{"formula": "PuAuAs2", "sg": "P4/nmm", "xc": "r²SCAN", "net magnetization [μB/atom]": 0.00}